First-principles data

We ran r2SCAN+D3(BJ) on a neutral bismuth vacancy (4-fold site) in Bi4Mg5Sr (P-3m1) (40-atom cell, from the pure elements) (remark: doubtful: it includes the strain energy of another functional's geometry) and found that its ΔEf is 3.26 eV.
When magnesium replacing titanium (site 1 of 6) in Magnéli phase O9Ti5 (1 in 10) is calculated with PBEsol+DMFT (remark: doubtful: the result may have an error that comes from the set-up or the analysis), the maximum PM-phase persistent d-shell moment is 0.031 μB and the largest instantaneous d-electron local moment is 1.113 μB.
We ran r2SCAN+rVV10 on Ir2NiSc3Sn3 (P-62m) (remark: doubtful) and found that its mean density of states in a window of roughly ±0.4 eV centred on EF is 0.265 states/eV per atom.
When a neutral tellurium vacancy (next to 2 Cd and 2 Zn) in Cd3Se2Te2Zn (Pmm2) (32-atom cell, from the pure elements) is calculated with MACE-MPA-0 (machine-learned potential), the ΔEf is 2.33 eV.
When B2 W0.5Mo0.5 is calculated with PBEsol, the mean density of states in a window of roughly ±0.4 eV centred on EF is 0.555 states/eV per atom.
When Ga4Y(100) (Imma) (6.6 Å film) is calculated with HSE06, the theoretical energy band gap is 0.00 eV.
When a film with its surfaces parallel to the (10-10) planes of N3ScZr2 (about 11 Å thick ({211} on the underlying cubic axes), with C for the outermost N) is calculated with LDA, the theoretical energy band gap is 0.00 eV.
We ran HISS on the (100) surface of Sr2CoWO6 (I4/m) (11.0 Å film) (remark: not the ground state) and found that its theoretical energy band gap is 3.09 eV.
We ran HISS+SOC on ordered Cd0.25Zn0.75Te(010) (Cm) (8.7 Å film) and found that its electron affinity χ is 3.16 eV.
We ran HSEsol on Gd2S3-type yttrium oxide(001) (12.8 Å film) and found that its theoretical energy band gap is 3.91 eV. When bulk Y2O3 (Ia-3) is measured, the band gap is 5.6 eV (approximate value).
When AlMoN2(11-20) (P3m1) (9.0 Å film) is calculated with rev-vdW-DF2 (remark: doubtful: it includes the strain energy of another functional's geometry), the specific surface energy is 1.45 J m⁻².
When Si2TiW (Pmn2_1) is calculated with PBEsol, the mean density of states in a window of roughly ±0.2 eV centred on EF is 0.484 states/eV per atom.
When a neutral oxygen vacancy (site 1 of 5) in Li2Mo2O10U (P-1) (30-atom cell, from the pure elements) is calculated with HSE06 (remark: doubtful: it includes the strain energy of another functional's geometry), the ΔEf is 4.90 eV.
We ran r²SCAN on α-cristobalite beryllium fluoride(001) (8.3 Å film) and found that its ionisation energy is 9.83 eV.
We ran PBEsol on GePdPt(11-20) (P3m1) (4.1 Å film) and found that its workfunction is 4.92 eV.
When FePtSb2Ti2(110) (I-42d) (8.5 Å film) is calculated with PBEsol, the specific surface energy is 1.78 J m⁻².
When Ga11Ge6O30Sc (P1) is calculated with MACE-MPA-0 (machine-learned potential), the bulk modulus K is 143 GPa.
When Mo3Ta4W2(10-10) (P-3m1) (11.7 Å film) is calculated with r²SCAN, the specific surface energy is 3.39 J m⁻².
We ran PBEsol on EuHg(110) (Pm-3m) (8.1 Å film) and found that its mean nearest-neighbour distance is 3.234 angstrom, its slab thickness between the outermost nuclei is 5.367 angstrom and its minimum interatomic distance is 3.180 angstrom.
We ran HSE06 on cesium replacing potassium (12-fold site) in K8Na3Tl13 (R-3m) (1 in 8) (remark: doubtful: it includes the strain energy of another functional's geometry) and found that its ΔE_sub is 0.24 eV.
We ran r2SCAN+SOC on Au2Pd3Sn2(001) (C2/m) (13.1 Å film) and found that its theoretical energy band gap is 0.00 eV.
We ran PBEsol on a neutral phosphorus-on-antimony antisite defect (site 1 of 2) in In3P2Sb (P3m1) (48-atom cell, from the pure elements) and found that its ΔEf is -0.45 eV.
We ran HSE06 on zinc replacing gallium (site 4 of 6) in AsGa6N3P2 (Pm) (1 in 12) and found that its ΔE_sub is 0.72 eV.
When Sr2CaTaO6 (C2/m) is calculated with SevenNet-0 (machine-learned potential), the mean atomic volume is 14.8 Å³/atom.